Calculated properties

* KCuNb2O6 in C2/m: r2SCAN calculated energy gap 2.0 eV
* NaBaAs in P4/nmm, start: r²SCAN: G₀W₀@r2SCAN min. Eg^dir (G0W0, r2SCAN start) 1.42 eV, Eg,dir − Eg (G0W0 on r2SCAN) 0.09 eV
* LuNiC2 in Amm2, (102) surface, nonmagnetic calculation: r2SCAN+rVV10 surface energy per unit area 2.1 J/m^2
* Er2NiBi2 in P-4m2: r2SCAN formation energy per atom -0.8 eV atom⁻¹
* CsRh4Pb4 in I4/m, (110) surface: PBE surface energy per unit area 0.6 J/m^2
* Pb8Zn3F22 in P-1: r2SCAN formation energy per atom -2.6 eV atom⁻¹
* SrPbO2F2 in P-4m2: r2SCAN formation energy per atom -2.4 eV atom⁻¹
* LiPbF3 in R3m: HSE06 calculated direct gap Eg^dir 5.66 eV
* Th7Ni3 in P63mc, (10-10) surface, nonmagnetic calculation: PBE electron work function 3.0 eV
* Ba3Sc2O5Cl2 in I4/mmm, (001) surface: r2SCAN+rVV10 ionisation potential from a semi-local functional 5.77 eV, χ (semilocal DFT) 1.59 eV
* LiGaGeO4 in P4122: HSE06 calculated energy gap 4.8 eV
* defect chalcopyrite HgGa2S4, (100) surface: r2SCAN+rVV10 ionisation potential from a semi-local functional 7.12 eV, χ (semilocal DFT) 5.05 eV
* LiHg2InTe4 in I-42m: HSE06 calculated energy gap 1.2 eV
* BaPaIr2 in Pmmn: r2SCAN net magnetic moment μ 0.0 μ_B/atom
* SrCaNi4 in R-3m: r2SCAN calculated energy gap 0.0 eV
* BaLa3Te4 in Pm-3m: r2SCAN+rVV10 average volume per atom 36 Å^3/atom